First-principles data

## amorphous SiO2 surface with an OH density of 4.1 nm⁻², reaction Ru(chd)(CO)3 → Ru(chd)(CO)2* + CO (Ru(chd)(CO)3 = tricarbonyl(1,3-cyclohexadiene)ruthenium) at a full inhibitor layer of acetic acid (bound by AcOH + OH* → C2H3O2* + H2O; 3.4 per nm²), less one molecule per cell,, 1.45 nm² cell, gas at 10 Pa
transition-state theory on HSE06-D3(BJ)//r2SCAN+rVV10 results
remark: not checked against measurements; one patch of a glass that a learned potential made; the slab has a lower form; with estimated vibrations
Arrhenius activation energy of the reaction from the adsorbed state (250 °C): 1.58 eV
log10 of the rate constant of the reaction from the adsorbed state in s⁻¹ (250 °C): -1.0
log10 of the reverse rate constant in s⁻¹ (250 °C): 11.2
Arrhenius activation energy of desorption of the gaseous product (250 °C): 0.13 eV
log10 of the rate constant of desorption of the gaseous product in s⁻¹ (250 °C): 12.2
log10 of the reaction probability per collision (250 °C): -13.4

## amorphous Al2O3 surface with an OH density of 7.2 nm⁻², reaction O-H* + Mo(NtBu)2(NMe2)2 → O-Mo(NtBu)2(NMe2)* + HNMe2 (Mo(NtBu)2(NMe2)2 = bis(tert-butylimido)bis(dimethylamido)molybdenum) at a full inhibitor layer of bis(dimethylamino)dimethylsilane (bound by SiMe2(NMe2)2 + H* → SiC4H12N* + C2H7N; 1.8 per nm²), less one molecule per cell,, 1.11 nm² cell, gas at 10 Pa
transition-state theory on rev-vdW-DF2//r2SCAN+rVV10 results
remark: not checked against measurements; crowded by its periodic images; from a constrained structure, not a true saddle; one patch of a glass that a learned potential made; the slab has a lower form; the top may be a constrained point on the way into the layer; with estimated vibrations
Arrhenius activation energy of the reaction from the adsorbed state (250 °C): 0.83 eV
log10 of the rate constant of the reaction from the adsorbed state in s⁻¹ (250 °C): 4.0

## a-Si3N4 with 4.3 NH2/nm² and 4.3 NH/nm², reaction N-H* + HfCl4 → N-HfCl3* + HCl at a full inhibitor layer of CF3COOH (bound by CF3COOH + NH2* → C2O2F3* + NH3; 3.4 per nm²), 1.16 nm² cell, gas at 10 Pa
transition-state theory on HSE06-D3(BJ)//r2SCAN+rVV10 results
remark: not checked against measurements; from a constrained structure, not a true saddle; its edge-sharing tetrahedra may be unusually reactive; one patch of a glass that a learned potential made; the slab has a lower form; with estimated vibrations
Arrhenius activation energy of the reaction from the adsorbed state (250 °C): 1.42 eV
log10 of the rate constant of the reaction from the adsorbed state in s⁻¹ (250 °C): -0.6
log10 of the reverse rate constant in s⁻¹ (250 °C): 10.8
log10 of the reaction probability per collision (250 °C): -9.4

## clean Cu(111) surface, reaction Ti(NMe2)4 → C8H23N4Ti* + H* (by C-H scission; Ti(NMe2)4 = tetrakis(dimethylamido)titanium), 0.88 nm² cell, gas at 10 Pa
transition-state theory on rev-vdW-DF2//r2SCAN+rVV10 results
remark: this method missed its lab check on sticking probabilities; crowded by its periodic images; with estimated vibrations
Arrhenius activation energy of the reaction from the adsorbed state (250 °C): 0.75 eV
log10 of the rate constant of the reaction from the adsorbed state in s⁻¹ (250 °C): 6.3
log10 of the reverse rate constant in s⁻¹ (250 °C): 10.8
log10 of the reaction probability per collision (250 °C): -6.7

## bare Ru(0001), reaction Hf(NEtMe)4 → C12H31HfN4* + H* (by C-H scission; Hf(NEtMe)4 = tetrakis(ethylmethylamido)hafnium) at a full inhibitor layer of acetic acid (bound by AcOH → C2H3O2* + ½ H2; 7.6 per nm²), 1.57 nm² cell, gas at 10 Pa
transition-state theory on rev-vdW-DF2//r2SCAN+rVV10 results
remark: not checked against measurements; from a constrained structure, not a true saddle; the inhibitors move aside, over an unknown barrier; with estimated vibrations
Arrhenius activation energy of the reaction from the adsorbed state (250 °C): 3.70 eV
log10 of the rate constant of the reaction from the adsorbed state in s⁻¹ (250 °C): -25.9
log10 of the reaction probability per collision (250 °C): -41.8

## clean W(110) surface, reaction Hf(NMe2)4 → C8H23HfN4* + H* (by C-H scission; Hf(NMe2)4 = tetrakis(dimethylamido)hafnium) at a full inhibitor layer of hexafluoroacetylacetone (enol) (bound by Hhfac → C5HO2F6* + ½ H2; 2.0 per nm²), 1.48 nm² cell, gas at 10 Pa
transition-state theory on r2SCAN+rVV10 results
remark: not checked against measurements; the inhibitors move aside, over an unknown barrier; with estimated vibrations
Arrhenius activation energy of the reaction from the adsorbed state (250 °C): 0.30 eV
log10 of the prefactor of the reaction from the adsorbed state in s⁻¹ (250 °C): 8.5
log10 of the rate constant of the reaction from the adsorbed state in s⁻¹ (250 °C): 5.6
log10 of the reaction probability per collision (250 °C): -4.2

## bare TiN(100), reaction Ru(tmm)(CO)3 → Ru(tmm)(CO)2* + CO* (Ru(tmm)(CO)3 = tricarbonyl(trimethylenemethane)ruthenium) at a full inhibitor layer of CF3COOH (bound by CF3COOH → C2O2F3* + ½ H2; 5.6 per nm²), less one molecule per cell,, 1.78 nm² cell, gas at 10 Pa
transition-state theory on r2SCAN+rVV10 results
remark: not checked against measurements; from a constrained structure, not a true saddle; its electronic state is in doubt; with estimated vibrations
Arrhenius activation energy of the reaction from the adsorbed state (250 °C): 0.92 eV
log10 of the prefactor of the reaction from the adsorbed state in s⁻¹ (250 °C): 11.3
log10 of the rate constant of the reaction from the adsorbed state in s⁻¹ (250 °C): 2.4
log10 of the forward rate per site in s⁻¹, ignoring the reverse reaction (250 °C): -5.4

## amorphous HfO2 surface with an OH density of 6.7 nm⁻², reaction MoOF4 → MoOF3* + F*, 1.19 nm² cell, gas at 10 Pa
transition-state theory on ωB97M-V//r2SCAN+rVV10 results
remark: r2SCAN+rVV10 missed its lab check on sticking probabilities; a higher saddle may lie on the way; includes a rearrangement of the surface; one patch of a glass that a learned potential made; other bonds change too; the adsorbed molecule has a nearly broken bond
Arrhenius activation energy of the reaction from the adsorbed state (250 °C): 0.96 eV
log10 of the rate constant of the reaction from the adsorbed state in s⁻¹ (250 °C): 4.6
log10 of the forward rate per site in s⁻¹, ignoring the reverse reaction (250 °C): 4.1